{"formula": "clean TiN(100) vs. a-SiO2 with 4.1 OH/nm²", "case": "initial uptake of RuO4 after the inhibitor thiophene (100 Pa; a layer with a one-molecule gap in each cell wherever it stays), partial pressure of the precursor: 10 Pa", "xc": "transition-state theory on optB88-vdW//r2SCAN+rVV10 (no better than guessing on published processes)", "remark": "r2SCAN+rVV10 missed its lab check on sticking probabilities; first steps on ideal surfaces, not a film's selectivity; one patch of a glass that a learned potential made; the limits are for a further step that takes 1 s or no time; the slab has a lower form; this approach missed its lab check on selectivity", "lower limit of log10 of the uptake rate on TiN(100) over that on SiO2 (150 °C)": 10.1, "lower limit of log10 of the uptake rate on TiN(100) over that on SiO2 (250 °C)": 9.0, "lower limit of log10 of the uptake rate on TiN(100) over that on SiO2 (350 °C)": 8.2, "upper limit of log10 of the uptake rate on TiN(100) over that on SiO2 (150 °C)": 22.2, "upper limit of log10 of the uptake rate on TiN(100) over that on SiO2 (250 °C)": 21.1, "upper limit of log10 of the uptake rate on TiN(100) over that on SiO2 (350 °C)": 20.3}